Q: What does r²SCAN+rVV10 give for the reaction Hf(MeCp)2Me(OMe) → C14H19HfO* + H* (by C-H scission; Hf(MeCp)2Me(OMe) = methoxo(methyl)bis(methylcyclopentadienyl)hafnium) at a full inhibitor layer of acetic acid (bound by AcOH → C2H3O2* + ½ H2; 7.4 per nm²), less one molecule per cell, on clean W(110) surface (simulation cell cross-section 1.48 nm²) (remark: an unconfirmed saddle)?
A: The reacting C-H distance at the transition state is 1.89 Å, the reacting H-W distance at the transition state is 3.46 Å and the reacting C-W distance at the transition state is 3.55 Å.

Q: What does r²SCAN+rVV10 give for the reaction Mo(PhEt)2 → C16H19Mo* + H* (by C-H scission; Mo(PhEt)2 = bis(ethylbenzene)molybdenum) at a full inhibitor layer of ethanol (bound by EtOH → C2H5O* + ½ H2; 5.9 per nm²) on bare Mo(110) (1.54 nm² cell) (remark: an unconfirmed saddle)?
A: The reacting C-H distance at the transition state is 1.46 Å, the reacting H-Mo distance at the transition state is 2.05 Å and the reacting C-Mo distance at the transition state is 2.49 Å.

Task: estimate the r²SCAN+rVV10 result for the reaction RuCp2 → C10H9Ru* + H* (by C-H scission; RuCp2 = bis(cyclopentadienyl)ruthenium) at a full inhibitor layer of 3-hexyne (bound by hexyne → C6H9* + ½ H2; 2.7 per nm²), less one molecule per cell, on clean Cu(111) surface (simulation cell cross-section 1.48 nm²) (remark: an unconfirmed saddle; the inhibitors move aside, over an unknown barrier).
Answer: reacting C-H distance at the transition state 1.73 Å, reacting H-Cu distance at the transition state 1.69 Å and reacting C-Cu distance at the transition state 2.02 Å

Q: What does r²SCAN+rVV10 give for the reaction HfCp(NMe2)3 → C11H22HfN3* + H* (by C-H scission; HfCp(NMe2)3 = (cyclopentadienyl)tris(dimethylamido)hafnium) at a full inhibitor layer of bis(dimethylamino)dimethylsilane (bound by SiMe2(NMe2)2 → SiC6H17N2* + ½ H2; 1.9 per nm²) on clean Ru(0001) surface (simulation cell cross-section 1.57 nm²) (remark: an unconfirmed saddle; the inhibitors move aside, over an unknown barrier)?
A: The reacting C-H distance at the transition state is 1.65 Å, the reacting H-Ru distance at the transition state is 2.65 Å and the reacting C-Ru distance at the transition state is 2.40 Å.

Q: What does r²SCAN+rVV10 give for the reaction Hf(NMe2)4 → C8H23HfN4* + H* (by C-H scission; Hf(NMe2)4 = tetrakis(dimethylamido)hafnium) at a full inhibitor layer of 3-hexyne (bound by hexyne → C6H9* + ½ H2; 3.0 per nm²), less one molecule per cell, on clean Pt(111) surface (simulation cell cross-section 1.67 nm²)?
A: The reacting C-H distance at the transition state is 1.82 Å, the reacting H-Pt distance at the transition state is 1.60 Å and the reacting C-Pt distance at the transition state is 3.33 Å.